Simulation summary

PBEsol+DMFT run on TiCo4Cu3 in I4/mmm, on the lattice of TiCo4Al3 finished: maximum PM-phase persistent d-shell moment = 0.620 μB, max. instantaneous d moment = 1.615 μB, quasiparticle mass renormalisation = 1.993
PBEsol+DMFT run on Pd-In compound Pd7In in I4/mmm, no. 139, +1% uniaxial strain along [100] finished: maximum PM-phase persistent d-shell moment = 0.088 μB, max. instantaneous d moment = 0.705 μB, quasiparticle mass renormalisation = 1.161
PBEsol+DMFT run on CsRhS2 (cesium rhodium sulfide) in R-3m, no. 166 finished: maximum PM-phase persistent d-shell moment = 0.021 μB, max. instantaneous d moment = 1.171 μB
PBEsol+DMFT run on MoWTe4 (molybdenum tungsten telluride) in P-3m1, no. 164, 2 + 2 superlattice finished: maximum PM-phase persistent d-shell moment = 0.024 μB, max. instantaneous d moment = 1.785 μB
PBEsol+DMFT run on TaMo2 in Fd-3m finished: maximum PM-phase persistent d-shell moment = 0.075 μB, max. instantaneous d moment = 1.751 μB, quasiparticle mass renormalisation = 1.068
PBEsol+DMFT run on Y-V-Al compound YV2Al4 in I4/mmm, no. 139 finished: maximum PM-phase persistent d-shell moment = 0.398 μB, max. instantaneous d moment = 1.987 μB, quasiparticle mass renormalisation = 1.343
PBEsol+DMFT run on Nb3CN2 in Ima2, no. 46 finished: maximum PM-phase persistent d-shell moment = 0.058 μB, max. instantaneous d moment = 1.630 μB, quasiparticle mass renormalisation = 1.064
PBEsol+DMFT run on La2NiGe3 (lanthanum nickel germanide) in Pmm2, no. 25 finished: maximum PM-phase persistent d-shell moment = 0.048 μB, max. instantaneous d moment = 0.988 μB, quasiparticle mass renormalisation = 1.080
PBEsol+DMFT run on MnFeZn4 in P4/mmm finished: maximum PM-phase persistent d-shell moment = 2.740 μB, max. instantaneous d moment = 3.073 μB
PBEsol+DMFT run on HfTaNi2Ge4 (hafnium tantalum nickel germanide) in P4mm, no. 99 finished: maximum PM-phase persistent d-shell moment = 0.147 μB, max. instantaneous d moment = 1.003 μB, quasiparticle mass renormalisation = 1.230
PBEsol+DMFT run on W2MoSiC4 in P3m1, no. 156 finished: maximum PM-phase persistent d-shell moment = 0.204 μB, max. instantaneous d moment = 1.761 μB, quasiparticle mass renormalisation = 1.068
PBEsol+DMFT run on ZnTiN2 (zinc titanium nitride) in I-42d, no. 122 finished: maximum PM-phase persistent d-shell moment = 0.000 μB, max. instantaneous d moment = 1.341 μB